the reaction MoF5(g) + 5/2 CH3CH(CH3)OH(g) → Mo(s) + 5/2 CH3C(CH3)O(g) + 5 HF(g) by ωB97M(2) with measured sublimation enthalpies (remark: the same calculation in ωB97M-V missed its lab check) => enthalpy change of the reaction at 298 K 1.09 eV
Cu (Fm-3m), under a constant hydrostatic tension of 2 GPa by r²SCAN => lattice parameter a 3.588 Å; vs lab value: Cu (Fm-3m) at ambient pressure: a = 3.6 Å
amorphous In-Ga-Zn oxide (In:Ga:Zn = 5:1:3), In atom (bonded to 6 O at 2.07 to 2.37 Å), defect-free, quenched sample 4 by r²SCAN (remark: such values missed their lab check, which had only other elements; a learned potential made the glass) => ¹¹⁵In nuclear quadrupole coupling constant (C_Q) 260 MHz, EFG tensor asymmetry 0.89
Si-substituted Pca2₁ ZrO2, 6.25% of cation sites, (001) film, -1% biaxial strain, Zr30Si2O64 SQS cell, homogeneous polarization switching with polar and spacer layers interchanged by r²SCAN+rVV10 => anion switching displacement relative to the cations (mean) 0.450 Å, effective charge of an anion over its travel -1.99 e
2H-AlN, point defect C_i, at the energy minimum of the migration path by HSE (remark: a rival form or path lies close; not checked against measurements) => relaxation volume of the defect with charge +2, electron chemical potential at the VBM 12.7 Å3, relaxation volume of the defect with charge +2, electron chemical potential at the CBM 26.7 Å3
tetragonal polymorph of HfO2 (P42/nmc) with titanium replacing 6.25% of the host cations, epitaxial constraint: polar phase (001), biaxial strain -1%, orientation of lowest energy for this phase, 1 SQS, Hf30Ti2O64 by r²SCAN (remark: the same calculation in r2SCAN+rVV10 missed its lab check; the tetragonal cell is distorted, and is tetragonal only on average) => energy above the polar Pca2_1 film 56.8 meV per formula unit
oxygen interstitial close to the amorphous Al2O3/amorphous InGaZnO4 interface, 1.5 Å from interface 1 in a-InGaZnO4, bonded to 1 O for q = +2 and to 1 Al + 1 Ga for q = -2, EF at the VBM of a-InGaZnO4, relative to O2 molecules by r²SCAN (remark: one site in one model; not checked against measurements) => ΔHf (q = +2) 0.36 eV, ΔHf (q = 0) 1.29 eV
LaNiSi2 (Cmcm, No. 63), geometry optimized at the r²SCAN level, axis convention c < a < b by GGA-PBEsol => product of bulk resistivity and electron mean free path for current along a, with constant mean free path 13.6 ×10⁻¹⁶ Ω m², ρλ along the b axis at constant λ 24.8 ×10⁻¹⁶ Ω m², (ρ₀λ)_c, constant mean free path 11.7 ×10⁻¹⁶ Ω m², ρ×λ figure of merit (constant mean free path, from the isotropic average of the conductivity tensor) 15.1 ×10⁻¹⁶ Ω m²
lone potassium atom on a free-standing one-layer 1H-NbS2 membrane with one missing S atom in the top face, at the saddle point for penetration through the sheet by rev-vdW-DF2 => deformation energy of the sheet 4.62 eV
fluorosilicate glass (SiOF) with 7 atomic percent fluorine (model composition Si36F8O68), one HCl molecule, bottleneck of one cell, ring = 7 Si + 7 O, d(bottleneck center–nearest atom) = 2.02 Å in the unperturbed host, guest–host d_min = 1.80 Å for H···O by PBE0-D3(BJ) on r²SCAN+rVV10 geometries (remark: not checked against measurements; the glass is a bond-switching model) => bottleneck energy of the easiest permeation path through the glass, relative to the permeant in vacuum 0.90 eV, bottleneck energy of the easiest diffusion path through the glass, relative to the most stable site 1.34 eV
aqueous [ZnCl(OH)(H2O)2], distorted tetrahedral, singlet by ωB97M-V/SMD//B3LYP-D4 with no outer waters => HOMO level -10.181 eV, LUMO energy (may be a diffuse state) 0.670 eV, implicit-solvent free energy of solvation -151.3 kJ/mol, μ 11.22 D
solution-phase reaction HF + Ga(OH)2(OGaF2(H2O))(H2O) → GaF3(H2O) + Ga(OH)3(H2O) (H2O solvent), 1 M undissociated species in pure water, implicit solvent only by PBE0-D3(BJ)/SMD//B3LYP-D4 (remark: checked against only a few measurements; the continuum hydrates HF too weakly) => ΔG of reaction (25 °C) 10.3 kJ/mol
borosilicate glass with an atomic ratio B:Si = 4:15 (modeled as Si30B8O72), reaction B-O + NH3 → B-NH2 + H-O of one molecule with one B-O bond, single site picked for low TS energy, d(B–O) = 1.37 Å, attacked B coordination 3 O, leaving O coordination 1 B + 1 Si, ∠B–O–Si = 124° by r²SCAN+rVV10 (remark: the glass is a bond-switching model) => zero-point shift in the energy of the molecular precursor state at the bond (free gas and empty glass as reference) 0.16 eV, transition-state ΔZPE with respect to the free molecule and the bare glass 0.03 eV, ZPE-corrected minus uncorrected reaction energy (both measured from the free gas and the empty glass) 0.10 eV
a-InGaZnO4 with 6.9 OH/nm², reaction O-H* + O-HfCl3* → (O)2HfCl2* + HCl (later ligand exchange; following O-H* + HfCl4 → O-HfCl3* + HCl; the grafted Hf is bonded to one O and one OH of the surface), 1.16 nm² surface cell by HSE06-D3(BJ)//r²SCAN+rVV10 (remark: r2SCAN+rVV10 missed its lab check on barriers; a higher saddle may lie on the way; no saddle was found; one patch of a glass that a learned potential made) => forward reaction barrier, Ea,fwd 1.56 eV
RhCl2 on O-precovered Rh(111) (9.9 O/nm²), surface cell area 1.01 nm² by RPBE//rev-vdW-DF2 (remark: the same calculation in rev-vdW-DF2 missed its lab check on clean surfaces; the layer rearranges into a higher form than its reference, and a lower one may exist; the search may have missed a lower arrangement of the layer) => formation energy, ΔE_form, using solid Rh, HCl gas and H2 gas as references 1.63 eV, coverage-induced change in adsorption energy from the clean surface (positive if weaker) 2.02 eV
(0001)-oriented α-Al2O3 with its surface hydroxylated to 15.3 bridging OH per nm², C atom (in C2H5S; bonded to 3 H and C) of the adsorbed product of the step OH* + EtSH → SEt* + H2O, at a coverage of 0.73/nm² by HSE06 ΔSCF on r²SCAN+rVV10 geometries (remark: its lab check passed, but had no case like this; the product may have lower forms) => C 1s core-level binding energy (CLBE, from the surface's pre-adsorption vacuum level, aligned to one measured peak) 289.16 eV
otherwise hydrogen-covered silicon (001)-(2×1) surface with SB steps in the nonrebonded configuration, reaction SiHCl3(g) → SiHCl2* + Cl* (dissociative adsorption) at two neighbouring atoms of a step's edge (bare Si and bare Si), 4.73 nm² surface cell by transition-state theory on r²SCAN+rVV10 (remark: this method missed its lab check on barriers; a higher saddle may lie on the way; a spin crossing wasn't calculated) => base-10 logarithm of the rate constant (s⁻¹) at 800 °C, with the adsorbed state as the initial state 8.8, base-10 logarithm of the rate constant (s⁻¹) at 1000 °C, with the adsorbed state as the initial state 9.3
amorphous InGaO_x (In/Ga = 3/1), O atom (bonded to 3 In and 1 Ga; 3.25 Å from the defect) at interstitial H (charge +1; as a hydroxyl; nearest metals In at 2.4 Å, Ga at 2.6 Å, In at 2.7 Å, In at 2.9 Å and Ga at 3.2 Å) by r²SCAN (remark: not checked against measurements; a learned potential made the glass; without the cell's charged background, about 0.2 eV higher per unit of positive charge; with the core hole its sign may differ) => initial-state O 1s core-level binding energy shift relative to the O average in the defect-free film 0.42 eV, O 1s binding energy shift without final-state effects, relative to the same atom in the absence of the defect 0.12 eV
6.25 cat% La-doped polar orthorhombic HfO2 (Pca21) with charge-compensating vacancies on 1.56% of the oxygen sites and dopants sequentially filling neighboring cation layers perpendicular to the c axis, stress-free conditions, Hf30La2O63 computational cell, 32 formula units reversing polarization by the lowest-barrier unconstrained path located by DFT-LDA (remark: not checked against measurements) => transition-state energy for polarization switching, relative to the initial polar state 48.5 meV per formula unit
monoclinic HfO2, point defect Ti_Hf, charge +1, spin 1/2, about C1 symmetry, nucleus: O with 3 Hf at 2.03 to 2.18 Å, 2.76 Å from the atom with the most spin by r²SCAN on HSE06 geometries (remark: the sign means little, as η is near 1) => ¹⁷O quadrupole coupling constant -1.36 MHz
CH3CH(CH2)NCHCNC(CH2)CH2* + O* → CH3CH(CH)NCHCNC(CH2)CH2* + OH* step on the (111) surface of Ni by RPBE//rev-vdW-DF2 (remark: not checked against measurements) => surface reaction energy ΔE, each adsorbate in its own cell 0.10 eV
α-cristobalite SiO2(101) terminated by 4.9 non-geminal single silanol groups per nm², reaction O-HfCl3* + Me2NNH2 → O-HfCl2(NHNMe2)* + HCl (co-reactant's ligand exchange; following O-H* + HfCl4 → O-HfCl3* + HCl; the grafted Hf is bonded to one O and one OH of the surface), 1.63 nm² surface cell by rev-vdW-DF2//r²SCAN+rVV10 (remark: not checked against measurements) => reactant adsorption energy (negative if bound) -1.06 eV, reaction energy ΔE, separated reactants → separated products 0.22 eV, reaction energy excluding product desorption (separated reactants to adsorbed products) -0.16 eV, E_des of the gaseous product 0.38 eV
aqueous cleavage of the Si-O bond of Si(CH3)(OH)2-OSiH3 (a cluster model of a low-k organosilicate) by NH2OH (by its O), extra explicit waters: 3, etchant: 1 M, mechanism: associative by ωB97M-V/SMD//B3LYP-D4 (remark: this method missed its lab check) => G(reactant complex) − G(separated reactants) at 25 °C 23.0 kJ/mol, relative Gibbs energy of TS1 (Si-O formation, 25 °C, separated reactants taken as zero) 50.4 kJ/mol, G_rel of the intermediate (adduct, 25 °C, separated reactants as reference) 49.5 kJ/mol, ΔG(isolated reactants → transition state 2) for cleavage of the Si–O bond at 25 °C 98.9 kJ/mol, product-complex free energy at 25 °C, referenced to the free reactants 40.1 kJ/mol
tetragonal (P42/nmc) Hf0.5Zr0.5O2 co-doped with 3.12 at.% Sc and 3.12 at.% P (cation basis), zero stress, one Hf15Zr15ScPO64 special quasirandom structure (SQS) by r²SCAN+rVV10 (remark: this method missed its lab check; functionals disagree widely) => mean strain-clamped static permittivity, electronic plus ionic 49.1, minimum principal value of the static relative permittivity tensor at fixed strain 21.6, intermediate principal component of the static permittivity tensor (clamped) 58.6, maximum principal value of the clamped static dielectric tensor (constant strain) 67.1